When the reaction Si-O + CH3OH → Si-OCH3 + H-O of one molecule with one Si-O bond in amorphous phase of SiO2 (at one 1.61 Å bond picked as typical, with the attacked Si bonded to 4 O, and the leaving O to 2 Si at an angle of 158° to the bond, in the product) is calculated with r2SCAN+rVV10 (remark: a learned potential made the glass), the Si–O distance for the scissile bond (attacked to departing atom) is 3.24 Å, the r(Si_attacked–O_molecule) is 1.62 Å, the distance d(O–H) between the molecule's O and the H being transferred is 2.13 Å and the d(O_leaving–H_transferred) is 0.96 Å.